PBEsol gives CN3RuTi3 (No. 160) a mass per unit volume of 6.421 g/cm^3, a ⟨d_NN⟩ of 2.050 Å, a lattice parameter along the a axis of 3.023 Å, a cell length c of 29.28 Å and an average nearest-neighbor distance at the 6-coordinate Ru site of 2.191 Å.
r2SCAN predicts that WP (P-6m2) has a mass per unit volume of 12.34 g/cm^3, a ⟨d_NN⟩ of 2.456 Å, a lattice parameter along the a axis of 3.234 Å, a cell length c of 3.192 Å and a min. NN distance for W of 2.456 Å. Measurements on WP (MnP type, Pnma) find a density of 12.06 g/cm³ (direct density measurement).
r2SCAN gives Au3Ca6Pd2Sb (No. 71) a mass per unit volume of 6.791 g/cm^3, a ⟨d_NN⟩ of 3.057 Å, a lattice parameter along the a axis of 5.053 Å, a lattice constant b of 7.340 Å, a cell length c of 15.37 Å and a mean nearest-neighbour (NN) distance of palladium for a coordination number of 8 of 3.114 Å.
HSE06 predicts that AlBGa2P4 (No. 111) has a mass per unit volume of 3.482 g/cm^3, a ⟨d_NN⟩ of 2.163 Å, a lattice parameter along the a axis of 5.253 Å, a cell length c of 5.205 Å and a mean radius of the first coordination shell around the phosphorus site of 2.053 Å.
r2SCAN gives CSi4 (C2/m) a mass per unit volume of 2.630 g/cm^3, a ⟨d_NN⟩ of 2.013 Å, a lattice parameter along the a axis of 11.87 Å, a lattice constant b of 3.495 Å, a cell length c of 8.742 Å and a lattice angle β of the conventional cell of 120.0 degrees.
r2SCAN gives TaMo2 (Cmme) a mass per unit volume of 12.61 g/cm^3, a ⟨d_NN⟩ of 2.713 Å, a lattice parameter along the a axis of 3.187 Å, a lattice constant b of 4.594 Å, a cell length c of 13.41 Å and an average nearest-neighbor distance at the 14-coordinate Ta site of 2.994 Å.
r2SCAN predicts that Cu2PdTi (No. 59) has a mass per unit volume of 8.716 g/cm^3, a ⟨d_NN⟩ of 2.588 Å, a lattice parameter along the a axis of 4.424 Å, a lattice constant b of 5.206 Å, a cell length c of 4.655 Å and an average nearest-neighbor distance at the 12-coordinate Cu site of 2.667 Å.
r2SCAN gives Al5Nb (No. 38) a mass per unit volume of 3.904 g/cm^3, a ⟨d_NN⟩ of 2.802 Å, a lattice parameter along the a axis of 4.689 Å, a lattice constant b of 2.834 Å, a cell length c of 14.59 Å and an average nearest-neighbor distance at the 12-coordinate Nb site of 2.837 Å.
r2SCAN gives Ga5P3Sb2 (I-4m2) a mass per unit volume of 4.857 g/cm^3, a ⟨d_NN⟩ of 2.444 Å, a lattice parameter along the a axis of 4.045 Å and an average nearest-neighbor distance at the 4-coordinate Ga site of 2.481 Å.
r2SCAN gives Hf2ZrInC (P4/mmm) a mass per unit volume of 10.32 g/cm^3, a ⟨d_NN⟩ of 2.441 Å, a lattice parameter along the a axis of 4.492 Å, a cell length c of 4.584 Å and an average nearest-neighbor distance at the 2-coordinate Zr site of 2.292 Å.
r2SCAN+rVV10 predicts that As2PSn3 (No. 12) has a mass per unit volume of 5.473 g/cm^3, a ⟨d_NN⟩ of 2.598 Å, a lattice parameter along the a axis of 16.36 Å, a lattice constant b of 4.027 Å, a cell length c of 10.00 Å and a lattice angle β of the conventional cell of 98.61 degrees.
r2SCAN gives O8SnSr4Ti (No. 12) a mass per unit volume of 5.390 g/cm^3, a ⟨d_NN⟩ of 2.114 Å, a lattice parameter along the a axis of 12.61 Å, a lattice constant b of 5.612 Å, a cell length c of 5.617 Å and a lattice angle β of the conventional cell of 90.00 degrees.
HSE06 gives Zn3CdGa2P2N8 (P1) a mass per unit volume of 5.841 g/cm^3, a ⟨d_NN⟩ of 1.788 Å, a lattice parameter along the a axis of 5.160 Å, a lattice constant b of 5.602 Å, a cell length c of 6.117 Å and an average nearest-neighbor distance at the 4-coordinate Ga site of 1.960 Å.
HSE06 predicts that Cl6LiRb2Sb (No. 225) has a mass per unit volume of 2.996 g/cm^3, a ⟨d_NN⟩ of 2.809 Å, a lattice parameter along the a axis of 10.43 Å and an average nearest-neighbor distance at the 6-coordinate Sb site of 2.635 Å.
r2SCAN predicts that Mg2Si (P-62m) has a mass per unit volume of 2.182 g/cm^3, a ⟨d_NN⟩ of 2.733 Å, a lattice parameter along the a axis of 7.042 Å, a cell length c of 4.077 Å and an average nearest-neighbor distance at the 9-coordinate Si site of 2.827 Å. In experiments on Mg2Si (Fm-3m), the density is 1.99 g/cm³ (300 K).
HSE06 gives BiCa2Cd2K4Sb3 (No. 42) a mass per unit volume of 4.040 g/cm^3, a ⟨d_NN⟩ of 3.272 Å, a lattice parameter along the a axis of 10.02 Å, a lattice constant b of 10.03 Å, a cell length c of 16.93 Å and a mean nearest-neighbour (NN) distance of antimony for a coordination number of 4 of 3.067 Å.
r2SCAN predicts that HfN3Zr2 (No. 187) has a mass per unit volume of 9.363 g/cm^3, a ⟨d_NN⟩ of 2.279 Å, a lattice parameter along the a axis of 3.171 Å, a cell length c of 16.41 Å and an average nearest-neighbor distance at the 6-coordinate Zr site of 2.293 Å.
r2SCAN predicts that IrSi5Ti2 (No. 21) has a mass per unit volume of 6.516 g/cm^3, a ⟨d_NN⟩ of 2.512 Å, a lattice parameter along the a axis of 4.947 Å, a lattice constant b of 8.113 Å, a cell length c of 5.441 Å and an average nearest-neighbor distance at the 12-coordinate Si site of 2.701 Å.
PBEsol gives MgZn2Te3 (Cmc21) a mass per unit volume of 5.009 g/cm^3, a ⟨d_NN⟩ of 2.657 Å, a lattice parameter along the a axis of 13.14 Å, a lattice constant b of 7.581 Å, a cell length c of 7.161 Å and a mean nearest-neighbour (NN) distance of zinc for a coordination number of 4 of 2.633 Å.
HSE06 predicts that ordered Sr0.5Ca0.5Sc2O4 (No. 216) (+1.5% biaxial strain in the (110) plane) has a mass per unit volume of 3.708 g/cm^3, a ⟨d_NN⟩ of 2.156 Å, a shortest Sr–X distance (X in the first shell) of 2.313 Å, a maximum first-shell Sr–neighbour separation r_max of 2.324 Å and a lattice strain Δd/d_0 of the (110) planes of -1.275 %.
r2SCAN gives C2TaV (No. 123) a mass per unit volume of 10.44 g/cm^3, a ⟨d_NN⟩ of 2.162 Å, a mean nearest-neighbour (NN) distance of tantalum for a coordination number of 6 of 2.167 Å and a mean nearest-neighbour (NN) distance of vanadium for a coordination number of 6 of 2.167 Å.
r2SCAN gives KInP2S6 (Imm2) a mass per unit volume of 2.630 g/cm^3, a ⟨d_NN⟩ of 2.281 Å, a lattice parameter along the a axis of 7.019 Å, a lattice constant b of 9.016 Å, a cell length c of 8.147 Å and a mean nearest-neighbour (NN) distance of indium for a coordination number of 13 of 3.560 Å.
PBEsol gives BiIn2N6Sc3 (No. 156) a mass per unit volume of 7.310 g/cm^3, a ⟨d_NN⟩ of 2.288 Å, a lattice parameter along the a axis of 3.267 Å, a cell length c of 16.16 Å and an average nearest-neighbor distance at the 6-coordinate Bi site of 2.499 Å.
r2SCAN predicts that AlW (No. 2) has a mass per unit volume of 11.53 g/cm^3, a ⟨d_NN⟩ of 2.689 Å, a lattice parameter along the a axis of 2.718 Å, a lattice constant b of 2.720 Å, a cell length c of 4.286 Å and an average nearest-neighbor distance at the 12-coordinate Al site of 2.822 Å.